grain boundary self-diffusion along the (112̄2)[11̄00] symmetric tilt boundary in hcp Ru
functional: RPBE
remark: the same calculation in r2SCAN missed its lab check
vacancy formation energy Ev^f (Ru): 2.18 eV
self-interstitial formation energy E_f^SIA of Ru: 4.15 eV